Calculations on TaTiO4 [I41md] with SevenNet-l3i5 (machine-learned potential) (remark: without LO-TO splitting) yield an ω_max(Γ) of 692 cm^-1.

Calculations on AuTa [Cmme] with PBEsol (remark: without LO-TO splitting) yield an ω_max(Γ) of 185 cm^-1.

With PBEsol+D3, we obtain for BiCaBaF [P4/nmm] (remark: without LO-TO splitting) an ω_max(Γ) of 226 cm^-1.

With LDA, we obtain for KGaO2 (potassium metagallate) [P63/mmc] (remark: without LO-TO splitting) an ω_max(Γ) of 601 cm^-1.